Simulation summary

At the HSE03 level, the (110) face of MgY2S3 in I4/mmm (10.7-Å-thick slab) (remark: doubtful: it includes the strain energy of another functional's geometry) shows a surface energy of 0.6 J/m2. At the SevenNet-0 (machine-learned potential) level, the (0001) surface of Nb2W5 in R-3m (12.9 Å film) shows a surface energy of 4.3 J/m2.